First-principles data

1. gaseous Mo(CO)5(NCMe), NCMe: acetonitrile: PBE0-D3(BJ) min. d(Mo-C) (central atom–ligand) 1.979 Å, d_max(Mo-C), center to ligand 2.043 Å, R(Mo-N), central atom-ligand 2.179 Å, IAO atomic charge at the Mo center 0.26 e, net Bader charge on the Mo center 1.37 e
2. amorphous InGaZnO_x (In/Ga/Zn molar ratio 1/4/1), In atom (bonded to 5 O; 3.33 Å from the defect) at interstitial H (charge -1; as H on metal; nearest metals Ga at 1.6 Å, Zn at 2.5 Å, Ga at 2.7 Å, In at 2.9 Å and In at 3.3 Å): LAK on r2SCAN geometries (remark: such values missed their lab check, which had only other elements; a learned potential made the glass; usually not the lowest form at this charge) ¹¹⁵In NQCC (C_Q) 208 MHz
3. Ti-doped tetragonal Hf0.5Zr0.5O2 (P42/nmc) with 6.25% of the cation sites substituted, clamped to the polar phase's (001) plane at 0% biaxial strain, in its own lowest orientation, one quasi-random Hf15Zr15Ti2O64 cell: HSE06 on r2SCAN+rVV10 geometries (remark: the same calculation in r2SCAN+rVV10 missed its lab check) energy difference from the polar Pca2_1 film, E − E_film(Pca2_1) 36.1 meV per formula unit
4. gas-phase dissociative electron attachment e⁻ + PMe2(SMe) → PMe2 + SMe⁻: CCSD(T)//ωB97X-D3(BJ) (remark: not checked against measurements) 0 K thermochemical limit for the reaction 1.05 eV
5. clean Cu(111), surface Cu atom (bonded to 9 Cu, and to I of the adsorbate; level with the adsorbate-free surface's top heavy atom; one of 2 alike) beside intact adsorbed CH3I, coverage 1.14 per nm²: RPBE ΔSCF on r2SCAN+rVV10 geometries (remark: its lab check passed, but had no case like this) Cu 2p3/2 XPS peak position on a Fermi-referenced binding-energy scale calibrated with one measured line 932.69 eV, E_B(Cu 2p3/2) − E_B(substrate Cu 2p3/2) -0.12 eV
6. (101) surface of α-cristobalite SiO2 with 4.9 single silanols per nm², after replacing 3.7 OH per nm² with F, 1.63 nm² cell: HSE06//r2SCAN+rVV10 highest occupied state of the slab relative to the vacuum level -9.76 eV, conduction band minimum of the slab relative to vacuum -1.75 eV
7. interstitial H in amorphous Ga-Zn-O with an Ga/Zn atomic ratio of 1/5, 150-atom sample no. 1: DFT (r2SCAN) (remark: a learned potential made the glass; the activation energy is too high, to judge by measurements) migration energy for long-range transport measured from the global-minimum site, charge state +1 1.35 eV
8. SiCl2N(CH3)2* → SiClN(CH3)2* + Cl* on Co/Si-terminated CoSi(100): r2SCAN+rVV10//rev-vdW-DF2 (remark: not checked against measurements; the slab's lower magnetic state isn't used) surface reaction energy ΔE, each adsorbate in its own cell 0.12 eV
9. ordered Hf0.5Zr0.5O2 (Pc), N–Al complex (N_O–Al_Hf), an ordered alloy, in its lowest form at each charge: DD-r2SCAN (remark: the pair may not be bound; its two charges lie on unlike sites or axes; not checked against measurements) transition level (+/2-) above E_v 2.80 eV, pressure coefficient of the energy separation from the VBM up to the (+1/-2) level -2 meV/GPa, pressure derivative of the (+1/-2) level depth below the conduction-band minimum 16 meV/GPa
10. NiCp(NO) adsorbed on Si-terminated NiSi2(111): rev-vdW-DF2 intra-adsorbate Ni–N bond length 1.87 Å, intra-adsorbate N–O bond length 1.50 Å
11. gas-phase ligand exchange CuCl + SiH3N(CH3)2 → Cu(N(CH3)2) + SiH3Cl: collision-limit rate theory on r2SCAN-D4//ωB97X-D3(BJ) (remark: not checked against measurements; no saddle was found, and the real rate may be far lower; the pair may be trapped as a complex) upper-bound log₁₀[k_∞(100 °C)/(cm³ molec⁻¹ s⁻¹)] -21.3, upper-bound log₁₀[k_∞(200 °C)/(cm³ molec⁻¹ s⁻¹)] -18.7, upper-bound log₁₀[k_∞(300 °C)/(cm³ molec⁻¹ s⁻¹)] -17.0, upper-bound log₁₀[k_∞(400 °C)/(cm³ molec⁻¹ s⁻¹)] -15.8
12. Ca-doped antipolar orthorhombic Pbca HfO2 with 3.12% Ca on the cation sites and 1.56% charge-compensating O vacancies on the O sites, clamped to the polar phase's (001) plane at +1% biaxial strain, in its own lowest orientation, one quasi-random Hf31CaO63 cell: HSE06 on r2SCAN+rVV10 geometries (remark: not checked against measurements) calculated energy band gap (counting any defect levels) 5.55 eV
13. aqueous conversion of [Cu(NH2OH)(H2O)3]⁺ (roughly seesaw, singlet, ligand bound by 1 amine N, protonated at O on N) to [Cu(NH2OH)(H2O)2]⁺ (T-shaped, singlet, ligand bound by 1 amine N, protonated at O on N), balanced by liquid water; ligand, in any protonation state: hydroxylamine: PBE0-D3(BJ)/SMD//B3LYP-D4 with no outer waters (remark: not checked against measurements) standard Gibbs energy change at 25 °C -6.3 kJ/mol
14. alpha-alumina (R-3c), La incorporated on the Al sublattice: r2SCAN with HSE06 band edges + a polaron self-interaction correction ZPL position for electron capture by a center of charge +1 6.61 eV, Franck-Condon shift d_FC for capture of an electron by a center of charge +1 1.49 eV, average phonon energy for electron capture in charge state +1 89 meV, lower bound on the electron–phonon coupling strength (Huang–Rhys S) for electron capture at defect charge +1 16.7, configuration-coordinate crossing-point barrier for electron capture by the +1 charge state 4.42 eV, free-to-bound emission linewidth at 300 K (electron capture in charge state +1) 0.89 eV
15. β-gallium oxide, N incorporated on the O sublattice, threefold (two tetrahedral Ga neighbors) O site, charge -1, no free-carrier scattering, 1e20 defects/cm³, averaged over directions: PBEsol (partly with r2SCAN force constants) + T-matrix and Boltzmann transport (remark: the same calculation in r2SCAN missed its lab check on dopants that give free carriers; the defect's scattering is probably a little low; probably a little high, from the phonon mesh) κ_L reduction at 300 K 3.3 %, increase in thermal resistivity at 300 K 2.0 m K/kW
16. first transition state in the aqueous oxidation of the Si-Si bond of Si(OH)F2-SiH3 (a cluster model of silicon) by H2O2, 3 further explicit waters, etchant at 1 mol/L, multistep oxidation; at this point: Si-O forms and H transfer: ωB97M-V/SMD//B3LYP-D4 Wiberg bond index (WBI) for the Si-Si bond to the departing group 0.89, central Si atomic charge (IAO) 1.60 e, charge of the departing Si atom in the intrinsic atomic orbital basis 0.29 e, WBI of the forming Si–O bond 0.41